The initial uptake of bis(ethylbenzene)molybdenum after the inhibitor aniline (100 Pa; a full layer wherever it stays) on bare Mo(110) vs. a-SiO$_{2}$ (4.1 OH/nm²) (precursor pressure of 10 Pa) was studied in transition-state theory on rev-vdW-DF2//r2SCAN+rVV10 (no better than guessing on published processes) (remark: this method missed its lab check on sticking probabilities; first steps on ideal surfaces, not a film's selectivity; one patch of a glass that a learned potential made; the limits are for a further step that takes 1 s or no time; the slab has a lower form; this approach missed its lab check on selectivity; uptake on Mo(110) is rough; uptake on SiO2 is rough), where its lower bound on the base-10 logarithm of the uptake rate on Mo(110) relative to SiO$_{2}$ at 150 °C equals -20.4, its lower bound on the base-10 logarithm of the uptake rate on Mo(110) relative to SiO$_{2}$ at 250 °C equals -16.6, its lower bound on the base-10 logarithm of the uptake rate on Mo(110) relative to SiO$_{2}$ at 350 °C equals -14.0, its upper limit of the common logarithm of the uptake rate on Mo(110) divided by that on SiO$_{2}$, 150 °C equals -18.1, its upper limit of the common logarithm of the uptake rate on Mo(110) divided by that on SiO$_{2}$, 250 °C equals -12.1 and its upper limit of the common logarithm of the uptake rate on Mo(110) divided by that on SiO$_{2}$, 350 °C equals -7.9.